crystal, space group, case, functional, result
PdZn3, P6_3/mmc, -, r2SCAN+SOC, volume per atom 13.9 Å3/atom
Sr2BiI, R-3m, on the lattice of Ca2BiI, HSE06, "theoretical direct gap Eg,dir 1.518 eV"